1. NiAl(110) in the CsCl structure with 7.5 × 10^14 F atoms/cm², deposited at random and then annealed, arithmetic mean, n = 2 samples, simulation cell 93 Å² in area: DFT (r2SCAN) d_Al-F (mean, added atom–substrate bonds) 1.81 Å, d_Ni-F (mean, added atom–substrate bonds) 2.11 Å
2. CsCl-type IrAl(110) with one F adatom per surface cell, 101 Å² surface supercell: DFT (r2SCAN) d_Al-F (mean, added atom–substrate bonds) 1.68 Å